{"formula": "FeAlSe3", "sg": "Cmc21", "xc": "DFT-r2SCAN", "magnetization M [μ_B/atom]": 0.19}